Calculated properties

Sn5Ge3Si4 (P3m1)
functional: r²SCAN
lattice constant a: 4.181 Å
lattice constant c: 21.03 Å

IrCo4Cu3Al8 (Pmm2), Pd substituting for Cu (next to 8 Al, 5 Cu and 1 Ir), 1 in 6
functional: PBEsol
lattice constant a: 2.877 Å
lattice constant b: 5.757 Å
lattice constant c: 11.80 Å
mean distance from the doped site to its 14 nearest neighbours: 2.753 Å
change in volume per atom: 0.733 %